Calculated properties

[r2SCAN] CoTaO4 [I41md]: density = 8.22 g/cm³, energy above competing phases = 65 meV/atom, cohesive energy = 6.30 eV/atom
[r2SCAN] La5YGe2N2 [P4mm]: largest atomic moment = 0.25 μB, magnetisation = 0.16 T, size of the spin polarisation at Fermi level = 33 %, lead of parallel spins over the best other order = 28 meV per magnetic atom